r2SCAN+U gives tetragonal Cs2InV2F7 (I4/mmm) an average volume per atom of 17 Å³/atom. r2SCAN+rVV10 gives monoclinic La4GeSbTe2 (P2/m) an average volume per atom of 33 Å³/atom.